Simulation summary

formula	symmetry	theory	ΔHf [eV/atom]
ThZnN2	No. 166	r²SCAN	-1.12
BeNbSi	No. 194	r²SCAN	-0.44
delafossite CoCuO2	-	r²SCAN+U	-1.05
PdP4S6	No. 216	r²SCAN+rVV10	-0.26
LiPd2Cd	P4/mmm	r²SCAN	-0.45
SrLaOs2N4	P4/mmm	r²SCAN	-0.73
OsThTe3	No. 63	r²SCAN	-0.72
Cu2P2SeS	No. 11	r²SCAN	-0.24